Calculated properties

LAK + Landauer transport predicts that the Σ5 (310)[001] symmetric tilt grain boundary in bcc Mo (remark: the same calculation in r2SCAN missed its lab check) has an area-specific resistance of 0.703 fΩ m², a mean reflection coefficient for electrons of 45.5 % and a ballistic Landauer conductance per unit area of 0.6467 ×10¹⁵ S/m².
LAK + Landauer transport gives the Σ49 (853)[-111] symmetric tilt grain boundary in bcc W (remark: the same calculation in r2SCAN missed its lab check) an area-specific resistance of 1.46 fΩ m², a mean reflection coefficient for electrons of 51.5 % and a ballistic Landauer conductance per unit area of 0.3530 ×10¹⁵ S/m².